Calculated properties

| formula | case | method | remark | result |
|---|---|---|---|---|
| TaI5 + CH3CH2OH → Ta(CH3CH2O)I4 + HI (gas-phase protonolysis) | - | PW6B95-D3(BJ)//ωB97X-D3(BJ) | the same calculation in ωB97M-V missed its lab check on transition metals' reaction enthalpies | reaction enthalpy at 298 K -49.0 kJ/mol |
| vapor-phase oxidative addition (OA) step Mo(CO)5 + HBr → MoHBr(CO)5 | - | PW6B95-D3(BJ)//ωB97X-D3(BJ) | the same calculation in ωB97M-V missed its lab check on transition metals' reaction enthalpies; the path may end in a higher isomer of the product | reaction enthalpy at 298 K -80.6 kJ/mol |
| exchange reaction HfH2I2(g) + BH3(g) → HfH3I(g) + BH2I(g) | - | CCSD(T)//ωB97X-D3(BJ) | not checked against measurements | reaction enthalpy at 298 K 133.7 kJ/mol |
| the gas-phase ligand exchange Ti(N(CH3)2)2Cl2 + SiH3N(CH3)2 → Ti(N(CH3)2)3Cl + SiH3Cl | - | r²SCAN-D4//ωB97X-D3(BJ) | not checked against measurements | reaction enthalpy at 298 K 27.5 kJ/mol |
| gas-phase ligand exchange MoHCp(CO)3 + Al(CH3)3 → Mo(CH3)Cp(CO)3 + AlH(CH3)2 | - | PBE0-D3(BJ)//ωB97X-D3(BJ) | not checked against measurements | reaction enthalpy at 298 K 85.6 kJ/mol |
| the gas-phase ligand exchange Pt(CH2CHCH2)2 + SiH3N(CH3)2 → Pt(CH2CHCH2)(N(CH3)2) + SiH3CH2CHCH2 | - | r²SCAN-D4//ωB97X-D3(BJ) | not checked against measurements | reaction enthalpy at 298 K 80.0 kJ/mol |
| exchange reaction Hf(CH3)2F2(g) + Al(CH3)3(g) → Hf(CH3)3F(g) + Al(CH3)2F(g) | - | CCSD(T)//ωB97X-D3(BJ) | not checked against measurements | reaction enthalpy at 298 K 31.7 kJ/mol |
| gas-phase ligand exchange MgCp2 + AlCl3 → MgCpCl + AlCpCl2 | - | r²SCAN-D4//ωB97X-D3(BJ) | not checked against measurements | reaction enthalpy at 298 K 10.1 kJ/mol |
| the gas-phase protolysis Pt(CH3)2CpCl + HCl → Pt(CH3)CpCl2 + CH4 | - | PBE0-D3(BJ)//ωB97X-D3(BJ) | the same calculation in ωB97M-V missed its lab check on transition metals' reaction enthalpies | reaction enthalpy at 298 K -47.7 kJ/mol |
| vapor-phase oxidative addition (OA) step NiCl2 + CH3OH → NiH(CH3O)Cl2 | - | r²SCAN-D4//ωB97X-D3(BJ) | the same calculation in ωB97M-V missed its lab check on transition metals' reaction enthalpies; a species has a lower, rearranged form; a species is a high-lying triplet, not what would really form | reaction enthalpy at 298 K 159.3 kJ/mol |
| TiF2I2 + HF → TiF3I + HI (gas-phase protonolysis) | - | PBE0-D3(BJ)//ωB97X-D3(BJ) | the same calculation in ωB97M-V missed its lab check on transition metals' reaction enthalpies | reaction enthalpy at 298 K -32.0 kJ/mol |
| Pt(CH3)2(CO)2 + HBr → Pt(CH3)Br(CO)2 + CH4 (gas-phase protonolysis) | - | PW6B95-D3(BJ)//ωB97X-D3(BJ) | the same calculation in ωB97M-V missed its lab check on transition metals' reaction enthalpies | reaction enthalpy at 298 K -126.0 kJ/mol |
| gas-phase reaction WCl5 + Si(OH)(NH2)3 → W(OSi(NH2)3)Cl4 + HCl | second reactant: a molecular model of a silanol on nitride; surface modeled: silicon nitride | PBE0-D3(BJ)//ωB97X-D3(BJ) | not checked against measurements; the new group bends back onto the metal, which a surface may not allow; strong spin-orbit coupling is left out | reaction enthalpy at 298 K -101.9 kJ/mol |
| the gas-phase insertion AlF3 + GeH2 → Al(GeH2F)F2 | - | PBE0-D3(BJ)//ωB97X-D3(BJ) | a species has a lower isomer | reaction enthalpy at 298 K -80.0 kJ/mol |
| the gas-phase ligand exchange GaF3 + Ga(CH3)3 → Ga(CH3)F2 + Ga(CH3)2F | - | CCSD(T)//ωB97X-D3(BJ) | not checked against measurements | reaction enthalpy at 298 K -68.5 kJ/mol |
| GeH4 + CH3C(O)OH → GeH3OC(CH3)(O) + H2 (gas-phase protonolysis) | - | r²SCAN-D4//ωB97X-D3(BJ) | - | reaction enthalpy at 298 K -26.4 kJ/mol |
| the gas-phase protolysis Al(C2H5)2I + HI → Al(C2H5)I2 + C2H6 | - | r²SCAN-D4//ωB97X-D3(BJ) | - | reaction enthalpy at 298 K -156.3 kJ/mol |
| Mo(CH3O)2Cl3 + CH3OH → Mo(CH3O)3Cl2 + HCl (gas-phase protonolysis) | - | PW6B95-D3(BJ)//ωB97X-D3(BJ) | the same calculation in ωB97M-V missed its lab check on transition metals' reaction enthalpies | reaction enthalpy at 298 K 9.2 kJ/mol |
| In(CH3)F2 + HF → InF3 + CH4 (gas-phase protonolysis) | - | ωB97M-V//ωB97X-D3(BJ) | - | reaction enthalpy at 298 K -30.2 kJ/mol; Gibbs energy of reaction at 100 °C and 1 bar -23.4 kJ/mol; Gibbs energy of reaction at 200 °C and 1 bar -21.8 kJ/mol; Gibbs energy of reaction at 300 °C and 1 bar -19.9 kJ/mol; Gibbs energy of reaction at 400 °C and 1 bar -18.0 kJ/mol |
| exchange reaction In(CH3)3(g) + SiF4(g) → In(CH3)2F(g) + SiF3CH3(g) | - | PBE0-D3(BJ)//ωB97X-D3(BJ) | not checked against measurements | reaction enthalpy at 298 K 5.5 kJ/mol |
| SiH(CH3)3 + H2 → SiH2(CH3)2 + CH4 (gas-phase protonolysis) | - | PW6B95-D3(BJ)//ωB97X-D3(BJ) | - | reaction enthalpy at 298 K -15.3 kJ/mol |
| the gas-phase oxidative addition Ni(CO)3 + PH3 → NiH(PH2)(CO)3 | - | ωB97M-V//ωB97X-D3(BJ) | this method missed its lab check on transition metals' reaction enthalpies; a species has a lower, rearranged form | reaction enthalpy at 298 K 46.3 kJ/mol; Gibbs energy of reaction at 100 °C and 1 bar 99.5 kJ/mol; Gibbs energy of reaction at 200 °C and 1 bar 113.9 kJ/mol; Gibbs energy of reaction at 300 °C and 1 bar 128.2 kJ/mol; Gibbs energy of reaction at 400 °C and 1 bar 142.2 kJ/mol |
| vapor-phase oxidative addition (OA) step NiCl2 + HBr → NiHBrCl2 | - | PBE0-D3(BJ)//ωB97X-D3(BJ) | the same calculation in ωB97M-V missed its lab check on transition metals' reaction enthalpies; spin-contaminated; a species has a lower, rearranged form | reaction enthalpy at 298 K 163.3 kJ/mol |
| the gas-phase oxidative addition Rh(CH2CHCH2)(CO)2 + SiH4 → RhH(CH2CHCH2)(SiH3)(CO)2 | - | CCSD(T)//ωB97X-D3(BJ) | the same calculation in ωB97M-V missed its lab check on transition metals' reaction enthalpies | reaction enthalpy at 298 K -17.3 kJ/mol |